- ordered AlP0.25As0.5Sb0.25 in Amm2: PBE mass per unit volume 3.489 g/cm^3, average nearest-neighbor distance ⟨dNN⟩ 2.464 angstrom, a 4.102 angstrom, lattice constant b 8.214 angstrom, c 11.60 angstrom, mean distance d_avg of the 4 nearest atoms from the Al site 2.515 angstrom
- TiSiSe4 in P2: PBE mass per unit volume 2.928 g/cm^3, average nearest-neighbor distance ⟨dNN⟩ 2.320 angstrom, a 7.130 angstrom, lattice constant b 7.791 angstrom, c 12.00 angstrom, β (conventional cell) 91.31 deg
- HfPt3S8 in C2/m: PBE+D3(BJ) mass per unit volume 7.305 g/cm^3, average nearest-neighbor distance ⟨dNN⟩ 2.410 angstrom, a 10.79 angstrom, lattice constant b 7.060 angstrom, c 6.086 angstrom, β (conventional cell) 90.21 deg
- ordered Ge0.5Sn0.5O2 in Pmn2_1: PBEsol mass per unit volume 6.548 g/cm^3, average nearest-neighbor distance ⟨dNN⟩ 1.941 angstrom, a 3.066 angstrom, lattice constant b 9.230 angstrom, c 4.576 angstrom, mean distance d_avg of the 6 nearest atoms from the Sn site 2.049 angstrom